First-principles data

[r²SCAN+D3(BJ)] Cd5OTe4 in I-4m2: formation energy = -0.57 eV per atom
[r2SCAN meta-GGA] Ac2YTl3Te6 in C2/m: formation energy = -1.32 eV per atom
[PET-MAD-S 1.6+D3(BJ) (machine-learned potential)] FrRbAg2Te2 in P-3m1: formation energy = -0.72 eV per atom
[DFT (PBEsol)] KNaO in P4/nmm: formation energy = -1.15 eV per atom
[r2SCAN meta-GGA] TlBiF4 in P4/mmm: formation energy = -2.38 eV per atom
[r²SCAN+rVV10] Pb2SBr2 in R-3m: formation energy = -1.02 eV per atom
[r2SCAN meta-GGA] AgIn2 in P63/mmc: formation energy = 0.00 eV per atom
[MACE-MPA-0+D3(BJ) (machine-learned potential)] La2S2BrI in Pmm2 (remark: doubtful: it relaxed to a cell whose proportions differ from the given one's by over 8%): formation energy = -2.19 eV per atom
[HSE06 hybrid DFT] AgCuBi in I4mm: formation energy = 0.16 eV per atom
[rMS-RPBEl] Sn2PtS4Se2 in C2/m (remark: doubtful: it includes the strain energy of another functional's geometry): formation energy = -0.32 eV per atom
[PET-OMat-S (machine-learned potential)] ordered BeCdS1.5Te0.5 in R3m: formation energy = -0.58 eV per atom
[r²SCAN+SOC] TaNb2Al9 in Fmmm: formation energy = -0.45 eV per atom
[RPA@r²SCAN] Ca4RuIrRh2N4 in Fmmm: formation energy = -0.52 eV per atom
[DFT (PBEsol)] CdZn5S4Te2 in P3m1: formation energy = -0.59 eV per atom
[DFT (PBEsol)] In3As2P in I-4m2: formation energy = -0.19 eV per atom
[DFT (PBEsol)] Sc2Ru4BCSi2 in Amm2: formation energy = -0.57 eV per atom